Calculated properties

RPBE//rev-vdW-DF2 predicts that the reaction of Al(C₂H₅)* with H* forming Al* and C₂H₆* on Al/Co-terminated CoAl(110) (remark: this method puts whole depositions too far uphill) has a reaction energy (each species adsorbed separately) of 0.89 eV.

optB88-vdW//r²SCAN+rVV10 predicts that the reaction MoO2Br2 → MoO2Br* + Br* at a full inhibitor layer of acetylacetone (enol) (bound by Hacac → C5H7O2* + ½ H2; 3.3 per nm²) on bare Mo(110) (1.54 nm² cell) (remark: not checked against measurements; the inhibitors move aside, over an unknown barrier) has a reaction energy (from the separated reactants to the adsorbed products) of -1.05 eV.

r²SCAN+rVV10//rev-vdW-DF2 gives the reaction Ru(Me-amd)2(CO)2* + H* → Ru(Me-amd)(CO)2* + HMe-amd* on Ru(10-15) (HMe-amd: N,N'-dimethylacetamidine, Me-amd: N,N'-dimethylacetamidinate) (remark: this method puts whole depositions too far uphill) a reaction energy (each species adsorbed separately) of -1.14 eV.

r²SCAN on r²SCAN+rVV10 geometries gives the reaction Si-O + HF → Si-F + H-O of one molecule with one Si-O bond in amorphous SiO2 of ordinary density, built by bond switching (at one 1.64 Å bond picked for a low product, with the attacked Si bonded to 4 O, and the leaving O to 2 Si at an angle of 143° to the bond) (remark: the same calculation in r2SCAN+rVV10 missed its lab check on reaction energies; the glass is a bond-switching model) a reaction energy (from the free gas and the empty glass, negative if favourable) of -1.15 eV.

rev-vdW-DF2 gives the reaction cyclo[CH(SiH3)CHCHCHCH]* → cyclo[CH(SiH2)CHCHCHCH]* + H* on Si/Ti-terminated C54-TiSi2(131) (axes a < b < c) (remark: not checked against measurements; an adsorbate has partly split) a reaction energy (each species adsorbed separately) of -0.08 eV.

r²SCAN+rVV10//rev-vdW-DF2 gives the reaction Ir(EtCp)(cod)* → Ir(EtCp)* + cod* on Si-terminated IrSi(011) (axes b < a < c) (cod: 1,5-cyclooctadiene) (remark: this method puts whole depositions too far uphill) a reaction energy (each species adsorbed separately) of -2.68 eV.

RPBE//rev-vdW-DF2 predicts that the surface reaction ScCl₃(ads) + AlI₂(ads) → AlClI₂(ads) + ScCl₂(ads) on Al/Sc-terminated Al₃Sc(111) (remark: this method puts whole depositions too far uphill) has a reaction energy (each species adsorbed separately) of 0.65 eV.

optB88-vdW//rev-vdW-DF2 gives the ligand detachment step on RuAl(100) with Al termination (Ru(CH₂C(CH)CH₂)(CO)₃* → Ru(CO)₃* + CH₂C(CH)CH₂*) (remark: this method puts whole depositions too far uphill) a reaction energy (each species adsorbed separately) of -0.77 eV.

HSE06-D3(BJ)//r²SCAN+rVV10 predicts that the reaction butanal → C4H8O(H)* (in which the surface's Si-H bond parts, with what it took from the surface in brackets) on Si(100)-(2×1), with one H on each dimer atom (1.18 nm² cell) (remark: not checked against measurements) has a reaction energy (from the separated reactants to the adsorbed products, with the surface annealed) of -1.95 eV.

RPBE//rev-vdW-DF2 predicts that loss of the N(CH₃)₂ ligand from W(N(CH₃)₂)* to the W(110) surface, leaving W* (remark: this method puts whole depositions too far uphill) has a reaction energy (each species adsorbed separately) of -0.06 eV.

optB88-vdW//rev-vdW-DF2 gives the reaction CH2NCHC(CH2)O* + O* → CH2C(O)CHNCH* + OH* on Cu(111) (remark: not checked against measurements) a reaction energy (each species adsorbed separately) of 0.20 eV.

optB88-vdW//r²SCAN+rVV10 predicts that the reaction O-H* + HfCp(NMe2)3 → O-Hf(C5H5)(NMe2)2* + HNMe2 (HfCp(NMe2)3 = (cyclopentadienyl)tris(dimethylamido)hafnium) on model native oxide of Cu: Cu₂O(100), bridging OH coverage 5.6 per nm² (A = 1.43 nm² per cell) (remark: not checked against measurements) has a reaction energy (from the separated reactants to the adsorbed products) of -1.77 eV, a reaction energy (from the separated reactants to the separated products) of -1.56 eV and a desorption energy of the gaseous product of 0.21 eV.

r²SCAN+rVV10 gives the reaction O-H* + WF6 → O-WF5* + HF at a full inhibitor layer of bis(dimethylamino)dimethylsilane (bound by SiMe2(NMe2)2 + H* → SiC4H12N* + C2H7N; 1.8 per nm²) on non-crystalline Al₂O₃ with 7.2 surface OH groups per square nanometer (A = 1.11 nm² per cell) (remark: not checked against measurements; one patch of a glass that a learned potential made; the slab has a lower form) a reaction energy (from the separated reactants to the adsorbed products) of -0.82 eV and a reaction energy (from the separated reactants to the separated products) of -1.07 eV.

rev-vdW-DF2 gives CH₃CH* → CH₃* + CH* on Ir(211) (remark: not checked against measurements) a reaction energy (each species adsorbed separately) of -0.33 eV.

rev-vdW-DF2 predicts that CH₃CH(CH₂)CH₃(a) → CH₃C(CH₂)CH₃(a) + H(a) on IrAl(110)-Al/Ir (remark: not checked against measurements) has a reaction energy (each species adsorbed separately) of -0.58 eV.

optB88-vdW//rev-vdW-DF2 gives Al(N(CH₃)₂)(CH₃O)* → Al(CH₃O)* + N(CH₃)₂* on the Al-terminated Al₃Ta(110) surface (remark: this method puts whole depositions too far uphill) a reaction energy (each species adsorbed separately) of 0.47 eV.

optB88-vdW//rev-vdW-DF2 predicts that the reaction cyclo[CH(SiI₃)CHCHCHCH]* → cyclo[CH(SiI₂)CHCHCHCH]* + I* on Si-terminated NbSi₂(101̄2) (remark: not checked against measurements; a bond is so stretched that an adsorbate may be little more than its pieces) has a reaction energy (each species adsorbed separately) of -1.56 eV.

r²SCAN+rVV10//rev-vdW-DF2 predicts that the reaction Ti(CH3CH(CH3)O)3(NH3)* → Ti(CH3CH(CH3)OH)(CH3CH(CH3)O)2(NH2)* on N/Ti-terminated TiN(100) (remark: this method puts whole depositions too far uphill) has a reaction energy (each species adsorbed separately) of 0.48 eV.

HSE06-D3(BJ)//r²SCAN+rVV10 predicts that the reaction O-H* + Hf(NEtMe)4 → O-Hf(NEtMe)3* + HNEtMe (first ligand exchange) on hydroxylated wurtzite ZnO(0001), with 5.6 bridging OH per nm² (1.08 nm² cell) (remark: not checked against measurements; other bonds change too; the polar slab has an unscreened field) has a reaction energy (from the separated reactants to the separated products) of -2.89 eV, a reaction energy (from the separated reactants to the adsorbed products, before desorption) of -3.43 eV and a desorption energy of the gaseous product of 0.54 eV.

RPBE//rev-vdW-DF2 predicts that the surface reaction RhCl₃(ads) + AlCl₂(ads) → AlCl₃(ads) + RhCl₂(ads) on Al/Rh-terminated RhAl(110) (remark: this method puts whole depositions too far uphill) has a reaction energy (each species adsorbed separately) of -0.84 eV.

r²SCAN+rVV10//rev-vdW-DF2 predicts that splitting of chemisorbed SiBr₂I₂ into adsorbed SiBr₂I and an iodine adatom on Si-terminated Mo₃Si(110) (remark: not checked against measurements) has a reaction energy (each species adsorbed separately) of -0.47 eV.

ωB97M-V//r²SCAN+rVV10 predicts that the reaction O-H* + HfCl4 → O-HfCl3* + HCl at a full inhibitor layer of (dimethylamino)trimethylsilane (bound by SiMe3(NMe2) + H* → SiC3H9* + C2H7N; 3.9 per nm²) on amorphous Ta2O5 with 4.7 OH per nm² (1.27 nm² cell) (remark: not checked against measurements; one patch of a glass that a learned potential made; the slab has a lower form) has a reaction energy (from the separated reactants to the separated products) of 1.00 eV.

rev-vdW-DF2 gives the reaction MoF6* + SiI3* → MoF5* + SiFI3* on Si-terminated tetragonal MoSi2(112) (remark: this method puts whole depositions too far uphill; an adsorbate has partly split) a reaction energy (each species adsorbed separately) of -0.91 eV.

r²SCAN+rVV10//rev-vdW-DF2 gives the splitting of surface-bound SiH₂OCH(CH₂N(CH₃)₂)(CH₃) into surface-bound SiHOCH(CH₂N(CH₃)₂)(CH₃) and one hydrogen adatom on the NiSi(111) face terminated by both nickel and silicon (remark: not checked against measurements; the surface itself rearranges) a reaction energy (each species adsorbed separately) of -0.62 eV.